{"formula": "Cs3As2Cl9", "sg": "P-3m1", "xc": "r2SCAN+rVV10", "single-axis rms displacement u_rms (Cs, 298 K) [Å]": 0.164, "single-axis rms displacement u_rms (As, 298 K) [Å]": 0.128, "single-axis rms displacement u_rms (Cl, 298 K) [Å]": 0.160}
{"formula": "KCuS", "sg": "Pnma", "xc": "r2SCAN+rVV10", "single-axis rms displacement u_rms (K, 298 K) [Å]": 0.191, "single-axis rms displacement u_rms (Cu, 298 K) [Å]": 0.174, "single-axis rms displacement u_rms (S, 298 K) [Å]": 0.179}
{"formula": "Ta5GeB2", "sg": "I4/mcm", "xc": "DFT-r2SCAN", "single-axis rms displacement u_rms (Ta, 298 K) [Å]": 0.047, "single-axis rms displacement u_rms (Ge, 298 K) [Å]": 0.053, "single-axis rms displacement u_rms (B, 298 K) [Å]": 0.067}
{"formula": "RuIr3O8", "sg": "Immm", "xc": "DFT-r2SCAN", "single-axis rms displacement u_rms (Ru, 298 K) [Å]": 0.045, "single-axis rms displacement u_rms (Ir, 298 K) [Å]": 0.043, "single-axis rms displacement u_rms (O, 298 K) [Å]": 0.062}